Computed values

r²SCAN with HSE06 band edges gives the Cu interstitial in cubic lanthanum(III) oxide (optimal growth conditions for doping, Cu at 0 eV on a chemical-potential scale where the pure element is 0) (remark: a lower state may be missing; not checked against measurements) a formation energy with Fermi level at valence band top (charge +3) of -2.84 eV, a formation energy with Fermi level at valence band top (charge +2) of -2.20 eV, a formation energy with Fermi level at valence band top (charge +1) of -1.08 eV, a formation energy with Fermi level at valence band top (charge 0) of 3.22 eV, a formation energy with Fermi level at valence band top (charge -1) of 7.27 eV and a formation energy with Fermi level in mid gap of 1.38 eV.
r²SCAN with HSE06 band edges gives a vanadium atom occupying an In lattice site in cubic InAl3As4 (#215) (atomically ordered alloy, growth limit most favourable to defect formation, vanadium and indium chemical potentials of -1.33 and -0.78 eV, respectively, measured from the elements) (remark: the defect may not keep this charge in a larger cell; not checked against measurements) a formation energy with Fermi level at valence band top (charge +2) of 1.55 eV.
r²SCAN with HSE06 band edges gives an Y atom occupying a Ti lattice site in cubic strontium titanium oxide (#221) (best-case growth conditions for incorporation, μ_Y = -8.04 eV and μ_Ti = -8.87 eV with the elemental standard states as zero) (remark: not checked against measurements) a formation energy with Fermi level at valence band top (charge +1) of 1.88 eV.
r²SCAN with HSE06 band edges predicts that interstitial Ta in BN (F-43m) (in the growth that favours it most, with chemical potentials relative to the elements of -0.92 eV for Ta) (remark: a lower state may be missing; not converged with the cell's size; the guest may have taken a host atom's site; not checked against measurements) has a formation energy with Fermi level at valence band top (charge +1) of 16.69 eV, a formation energy with Fermi level at valence band top (charge 0) of 20.41 eV and a formation energy with Fermi level in mid gap of 19.59 eV.
HSE06 gives the Ta interstitial in sinoite (disilicon dinitride oxide) (μi = μi(pure element) for every species) (remark: a lower state may be missing; a hybrid suits this metal reservoir poorly; not checked against measurements) a formation energy with Fermi level at valence band top (charge +2) of -0.20 eV.
r²SCAN with HSE06 band edges + a polaron self-interaction correction predicts that a B atom occupying a Sn lattice site in inverse spinel dizinc stannate (#91) (best-case growth conditions for incorporation, μ_B = -5 eV and μ_Sn = -3.41 eV with the elemental standard states as zero) (remark: not checked against measurements) has a formation energy with Fermi level at valence band top (charge 0) of 3.00 eV.
r²SCAN with HSE06 band edges predicts that Ba on Dy's site in Dy2O3 (Ia-3) (on the 8a site with 6 O neighbours at a mean 2.28 Å, in the growth that favours it most, with chemical potentials relative to the elements of -4.64 eV for Ba and -7.83 eV for Dy) (remark: the guest's 4f shell is frozen; not checked against measurements) has a formation energy with Fermi level at valence band top (charge +1) of 1.77 eV, a formation energy with Fermi level at valence band top (charge -1) of 3.38 eV and a formation energy with Fermi level in mid gap of 0.66 eV.
r²SCAN+rVV10 with HSE06 band edges predicts that the Ni interstitial in B1 lead sulphide (optimal growth conditions for doping, Ni at -0.01 eV on a chemical-potential scale where the pure element is 0) (remark: a lower state may be missing; not checked against measurements) has a formation energy with Fermi level at valence band top (charge +2) of 0.94 eV, a formation energy with Fermi level at valence band top (charge +1) of 0.95 eV, a formation energy with Fermi level at valence band top (charge 0) of 1.30 eV and a formation energy with Fermi level in mid gap of 1.30 eV.
r²SCAN with HSE06 band edges predicts that F on S's site in Zn4SeS3 (P-43m) (an ordered alloy, in the growth that favours it most, with chemical potentials relative to the elements of -3.9 eV for F and -1.97 eV for S) (remark: not checked against measurements) has a formation energy with Fermi level at valence band top (charge +1) of -0.59 eV, a formation energy with Fermi level at valence band top (charge -1) of 3.84 eV and a formation energy with Fermi level in mid gap of 0.92 eV.
r²SCAN+rVV10 with HSE06 band edges predicts that a Mg atom occupying a Cd lattice site in cubic cadmium(II) telluride (best-case growth conditions for incorporation, μ_Mg = -1.02 eV and μ_Cd = 0 eV with the elemental standard states as zero) (remark: not checked against measurements) has a formation energy with Fermi level at valence band top (charge 0) of 0.02 eV and a formation energy with Fermi level in mid gap of 0.02 eV.
r²SCAN+rVV10 with HSE06 band edges predicts that the Ar interstitial in orthorhombic antimony(III) selenide (#62) (optimal growth conditions for doping, Ar at 0 eV on a chemical-potential scale where the pure element is 0) (remark: a lower state may be missing; the guest may have taken a host atom's site; not converged with the cell's size; not checked against measurements) has a formation energy with Fermi level at valence band top (charge +2) of 0.69 eV.
r²SCAN+rVV10 with HSE06 band edges predicts that a P atom occupying a Bi lattice site in rhombohedral bismuth triselenide (best-case growth conditions for incorporation, μ_P = 0 eV and μ_Bi = -0.78 eV with the elemental standard states as zero) (remark: not checked against measurements) has a formation energy with Fermi level at valence band top (charge +2) of 0.68 eV, a formation energy with Fermi level at valence band top (charge 0) of 0.52 eV and a formation energy with Fermi level in mid gap of 0.52 eV.